According to DFT (r2SCAN), the point defect Mn_Al in aluminum nitride (net spin 2 μB at charge +2 and 3 μB at charge +1) (remark: such values missed their lab check) has a Franck–Condon relaxation energy in charge state +2 after a vertical transition from charge state +1 of 0.72 eV, a dimensionless Huang–Rhys coupling constant S for the defect relaxing in charge state +2 from its charge +1 geometry of 9.8, an accepting-mode phonon energy ħΩ for charge state +2, along the +2/+1 configuration coordinate of 64 meV, a Franck–Condon relaxation energy in charge state +1 after a vertical transition from charge state +2 of 0.81 eV, a dimensionless Huang–Rhys coupling constant S for the defect relaxing in charge state +1 from its charge +2 geometry of 11 and an accepting-mode phonon energy ħΩ for charge state +1, along the +2/+1 configuration coordinate of 65 meV.

According to optB88-vdW//rev-vdW-DF2, Al/Ru-terminated RuAl(110) with adsorbed CHNH (remark: the same calculation in rev-vdW-DF2 missed its lab check) has a formation energy relative to CH4(g), NH3(g) and H2(g) of 0.62 eV.

At the rev-vdW-DF2 level, the band of the symmetric N-C stretch of CH3 bonded to N (one mode per cell) at the reacting site after the step SiMe3(NMe2) → SiMe3* + NMe2* on bare Rh(111) (1.0 nm² cell) (remark: not checked against measurements; the product may have lower forms) shows an infrared band strength per cell for out-of-plane polarisation of 3.4 km/mol.

According to DD-r²SCAN, Al on C's site next to interstitial H in C (Fd-3m) (net spin 0 μB at charge 0 and 1 μB at charge -1) (remark: the pair isn't bound at some charges; such values missed their lab check) has a vertical electron photoionization energy of the defect in charge state -1 of 2.98 eV and a vertical optical emission energy, defect to valence band, charge -1 before capture of 2.60 eV.

At the LAK on r²SCAN geometries level, an O atom (bonded to 2 In and 1 Ga; 2.70 Å from the defect) at interstitial H (charge -1; as H on metal; nearest metals Ga at 1.6 Å, Zn at 1.8 Å, Ga at 2.8 Å, Ga at 2.9 Å and In at 3.1 Å) in non-crystalline In–Ga–Zn oxide with [In]:[Ga]:[Zn] = 1:4:1 (remark: such values missed their lab check; a learned potential made the glass; usually not the lowest form at this charge; includes a lasting rearrangement of the glass) shows a ¹⁷O quadrupole coupling constant (C_Q) of 4.80 MHz.

At the ωB97M-V//ωB97X-D3(BJ) level, the gas-phase ligand exchange WO2Cl2 + SiH2Cl2 → WH(O)2Cl + SiHCl3 (remark: not checked against measurements) shows a ΔH‡ (298 K, singlet path, vs. separated reactants) of 104.2 kJ mol⁻¹.

At the DFT (PBEsol) level, C-substituted t-phase ZrO2 (space group P42/nmc), 1.56% of anion sites C, 1.56% of O sites vacant for charge compensation (stress-free, Zr32CO62 cell) (remark: not checked against measurements) shows a shortest pseudocubic lattice parameter of 5.079 Å, an intermediate edge length of the pseudocubic cell of 5.079 Å and a longest pseudocubic lattice parameter of 5.157 Å.

According to a collision-limit estimate on ωB97M(2)//PBE0-D3(BJ), the gas-phase reaction [Sr(NEt2)2]2 → 2 Sr(NEt2)2 (remark: not checked against measurements) has a log10 of an upper bound on the high-pressure rate constant in s⁻¹ at 200 °C of -4.8, a log10 of an upper bound on the high-pressure rate constant in s⁻¹ at 300 °C of -0.3 and a log10 of an upper bound on the high-pressure rate constant in s⁻¹ at 400 °C of 2.9.

According to HSE06 (partly with r²SCAN force constants) + T-matrix and Boltzmann transport, vanadium on the silicon site in β-silicon nitride (charge +1, no free-carrier scattering, 1e20 defects/cm³, averaged over directions) (remark: the same calculation in r2SCAN missed its lab check on dopants that give free carriers; the defect's scattering is probably a little low; this method makes the pure crystal's conductivity far too high; a defect's relative effect may be much too large) has a reduction in lattice thermal conductivity at 300 K of 39 %.

At the DFT (PBEsol) level, the band of the umbrella of CH3 bonded to Si (3 modes per cell) at the reacting site before the step O-SiMe3* + GaMe3 → O-GaMe2* + SiMe4 (earlier: SiMe3(NMe2) binds at O-H and loses NMe2 as HNMe2) on OH-terminated α-cristobalite SiO2(101) with 4.9 single Si-OH groups per nm² (1.6 nm² cell) (remark: not checked against measurements; rough, from few k-points) shows an integrated IR absorption intensity per cell, summed over both in-plane polarisations of 99 km/mol.

At the collision-limit rate theory on r²SCAN-D4//ωB97X-D3(BJ) level, the gas-phase ligand-exchange reaction TaH2F3 + BH3 → TaH3F2 + BH2F (remark: not checked against measurements; no saddle was found, and the real rate may be far lower; the pair may be trapped as a complex) shows an upper limit to log₁₀ k at 100 °C (high-pressure limit, k in cm³ molecule⁻¹ s⁻¹) of -12.7, an upper limit to log₁₀ k at 200 °C (high-pressure limit, k in cm³ molecule⁻¹ s⁻¹) of -11.8, an upper limit to log₁₀ k at 300 °C (high-pressure limit, k in cm³ molecule⁻¹ s⁻¹) of -11.2 and an upper limit to log₁₀ k at 400 °C (high-pressure limit, k in cm³ molecule⁻¹ s⁻¹) of -10.8.

According to rev-vdW-DF2, the reaction Si3H8* → SiH3SiH2* + SiH3* on Si-terminated MnP-type RhSi(011) (axes b < a < c) precovered with 4.4 PF3 per nm² (1.58 nm² cell) (remark: this method missed its lab check on clean surfaces' barriers; an adsorbed state may be short-lived; only an estimate, as no saddle converged) has a reverse E_a relative to isolated adsorbed products of 1.12 eV.

According to detailed balance with unit sticking on r²SCAN+rVV10//rev-vdW-DF2, Co(tmeda)Cl2 adsorbed on Co/Si-terminated CoSi2(110) (tmeda: tetramethylethylenediamine) (remark: the same calculation in rev-vdW-DF2 missed its lab check on binding energies; some starts fell apart, so it may be short-lived) has a common logarithm of the desorption rate coefficient k_des in s⁻¹ at 200 °C of 0.9, a common logarithm of the desorption rate coefficient k_des in s⁻¹ at 300 °C of 4.2 and a common logarithm of the desorption rate coefficient k_des in s⁻¹ at 400 °C of 6.5.

According to DFT (r2SCAN), Te-site-doped ZnTe (F-43m) with 5.6×10²⁰ Br atoms per cm³ (3.12% of that sublattice) (periodic array of neutral dopants, at the undoped r2SCAN+rVV10 lattice, no spin-orbit coupling) (remark: not checked against measurements; the sampled k-points may miss some valleys) has an ε_F − ε_c for the undoped host with a jellium background at matched electron concentration of 0.576 eV.

At the RPBE on rescaled r²SCAN geometries level, an unsupported nanowire of diameter 1.34 nm with its axis along [100], made of Os2Al3 (I4/mmm, tetragonal) (32 atoms per repeat, as Al19Os13) (remark: this method missed its lab check on elements' work functions) shows a Φ of 4.23 eV.

According to TASK on r²SCAN+rVV10 geometries, 2H-MoSe2 (P63/mmc) with W on 4.17% of the Mo sites (6.7×10²⁰ cm⁻³) (bulk layered crystal, periodic array of neutral dopants, at the undoped r2SCAN+rVV10 lattice, no spin-orbit coupling) (remark: not checked against measurements) has a M_rms·V_cell for dopant scattering of electrons (q = 0.63 Å⁻¹, states 0.01 eV from E_c) of 5 eV Å³.